LDA (VWN) gives Al3GaP2N2 (I4/mmm) (remark: doubtful: it includes the strain energy of another functional's geometry) an energy of mixing from Ga2PN and Al2PN in the P4/mmm structure of -13.05 meV/atom.